{"compound": "In0.25Al0.125Ga0.625As/InAsP (25% P) heterojunction, coherently strained to (001)-oriented InP", "method": "HSE06+SOC", "electron barrier from the first layer into the second [eV]": -0.248, "hole barrier from the first layer into the second [eV]": 0.0128, "calculated first layer's gap [eV]": 0.805, "calculated second layer's gap [eV]": 0.570}
{"compound": "Cmcm Ta3N5(001) on P21/m ZrSe3(001)", "method": "r2SCAN+rVV10", "work of separation [J/m²]": 0.640, "shortest distance across [Å]": 2.79, "interface dipole [eV]": -0.304}
{"compound": "TiO2(101) (P4_2/mnm) with a tetragonal BaTe3(100) overlayer", "method": "r2SCAN+rVV10", "work of separation [J/m²]": 0.616, "shortest distance across [Å]": 2.80, "interface dipole [eV]": 0.448}
{"compound": "Pb3Ta on an a-Al2O3 substrate", "method": "r2SCAN with HSE06 band edges", "remark": "a learned potential made the glass; doubtful", "hole barrier [eV]": 4.17}